r²SCAN ΔSCF predicts that a substitutional P atom adjacent to a substitutional Sb atom in Ge (at the measured lattice, charge 0, atom: Sb with 3 Ge at 2.62 to 2.63 Å, part of the defect) (remark: such values missed their lab check, which had only other elements; one k-point can split like atoms by about 0.3 eV) has a core-level Sb 3d binding-energy shift (relative to Sb on Ge's site at charge +1) of -0.94 eV, an initial-state part of the Sb 3d shift (relative to Sb on Ge's site at charge +1) of -0.97 eV and a final-state (screening) part of the Sb 3d shift (relative to Sb on Ge's site at charge +1) of 0.03 eV. r²SCAN ΔSCF gives Si substituting for Sb adjacent to a vacancy on the Sb sublattice in GaSb (charge 0, atom: Sb with 4 Ga at 2.61 to 2.68 Å, 4.4 Å from the defect) (remark: such values missed their lab check, which had only other elements; one k-point can split like atoms by about 0.3 eV) a core-level Sb 3d binding-energy shift (relative to the perfect crystal) of 0.12 eV, an initial-state part of the Sb 3d shift (relative to the perfect crystal) of 0.13 eV and a final-state (screening) part of the Sb 3d shift (relative to the perfect crystal) of -0.01 eV.